Compound & Symmetry & Case & Functional & Remark & Result & measured \\
\hline
CoHf3 & Cmcm, No. 63 & (001) surface plane, spin polarization neglected & DFT-PBEsol & - & surface energy 2.1 J/m2 & - \\
TaAgCa2O6 & P2_1/m, No. 11 & zirconium incorporated on the tantalum sublattice & the study of a defect (r2SCAN, against HSE06's band edges) & - & defect's formation energy in mid-gap, under the growth that favours it 1.39 eV & - \\
Cu9Si2O11N & P1, No. 1 & (11-1) surface plane & DFT (r2SCAN) & may be polar & surface energy 0.3 J/m2 & - \\
Cu3RuSi8P12 & P1, No. 1 & - & DFT (r2SCAN) & - & bulk modulus 105 GPa & - \\
tetragonal lithium indate & - & - & derived from HSE06, and from the study of self-trapping (r2SCAN, with the carrier's self-interaction removed), with any spin-orbit correction & - & calculated band gap, with any spin-orbit shift, less the depth of the self-trapped hole's level 2.06 eV & - \\
Ti6C5 & C2/m, No. 12 & - & DFT (r2SCAN) & - & density 4.72 g/cm³; cohesive energy 7.00 eV/atom; states at Fermi level 0.268 per eV per atom & - \\
Y5PbTe4 & I4/m, No. 87 & - & DFT (r2SCAN) & - & shear modulus 33 GPa; Young's modulus 83 GPa & - \\
BiSbTe3 & R3m, No. 160 & - & hybrid DFT (HSE06) & - & calculated least direct gap 0.65 eV & - \\
wurtzite cadmium(II) telluride & P6_3mc, No. 186 & - & r2SCAN+rVV10 & - & formation energy -0.5 eV/atom & CdTe (F-43m): formation enthalpy -92.5 kJ/mol (single crystal, 298 K) \\
AgSbTeO6 & Imma & - & DFT (r2SCAN) & - & bulk modulus 135 GPa & - \\
TiWCu & P4/nmm & (001) surface & DFT (r2SCAN) & - & surface energy 2.1 J/m2 & - \\
Sc2TiO5 & Cmc21 & - & hybrid DFT (HSE06) & - & calculated least direct gap 5.03 eV & - \\
AgPt6KB2 & P6/mmm, No. 191 & - & DFT (r2SCAN) & - & formation energy -0.3 eV/atom & - \\
GaGe2Sb & I-42d, No. 122 & - & hybrid DFT (HSE06) & - & calculated least direct gap 0.41 eV; calculated band gap with spin-orbit coupling 0.27 eV & - \\
Zn16Hg7Mg8GeS32 & P-42m, No. 111 & (221) surface plane & DFT (r2SCAN) & may be polar & surface energy 0.6 J/m2 & - \\
Zr2B & R-3m, No. 166 & (0001) surface plane & r2SCAN+rVV10 & - & surface energy 2.0 J/m2 & - \\
Ni4SrAs2 & P4_2/mnm, No. 136 & - & DFT (r2SCAN) & - & formation energy -0.4 eV/atom & - \\
phi-In2Ag & - & (101) surface plane & DFT (r2SCAN) & - & work function 4.2 eV & - \\
Ga4Nb5 & P6_3/mcm, No. 193 & neutral niobium vacancy & DFT (r2SCAN) & - & change of the net moment by a vacancy 0.00 μB & - \\
Pr3BiO6 & Ia-3 & - & hybrid DFT (HSE06) & 4f moments left out & magnetic moment 0.0 μB/atom & - \\
RhNiSm2 & P2_1/m, No. 11 & - & DFT (r2SCAN) & 4f moments left out & magnetic moment 0.0 μB/atom & - \\
SnZrO4 & P2/c, No. 13 & - & hybrid DFT (HSE06) & - & magnetic moment 0.0 μB/atom & - \\
Ag2SiO3 (silver metasilicate) & P2_12_12_1, No. 19 & - & an optimally tuned hybrid (PBE-based) & - & tuned share of exact exchange at short range 37.7 %; spread of the Wannier function that it's tuned on 0.81 Å² & - \\
PdZn15O16 & Cm, No. 8 & - & r2SCANh & - & formation energy -1.5 eV/atom & - \\
HfPdGe & P21/m & - & DFT (r2SCAN) & - & calculated band gap 0.0 eV & - \\
CaCs4F6 & R-3c, No. 167 & (10-10) surface plane & r2SCAN+rVV10 & - & surface energy 0.4 J/m2 & - \\
LiVO3 (lithium metavanadate) & P2_1/c, No. 14 & - & r2SCAN+rVV10 & - & magnetic moment 0.0 μB/atom & - \\
rhombohedral elemental bismuth & - & (0001) surface plane & DFT (r2SCAN) & - & surface energy 0.2 J/m2 & Bi (phase not stated): mean surface energy 0.55 J/m² (523 K, approximate value) \\
GdScO3 & Pnma & - & DFT (r2SCAN) & - & formation energy -3.8 eV/atom & - \\
SbB3O6 & C2 & - & hybrid DFT (HSE06) & - & magnetic moment 0.0 μB/atom & - \\
La3Pd2Cu3 & P-62m & - & DFT (r2SCAN) & - & shear modulus 19 GPa; Young's modulus 52 GPa & - \\
Zr63Sr & Im-3m, No. 229 & - & DFT (r2SCAN) & - & calculated band gap 0.0 eV & - \\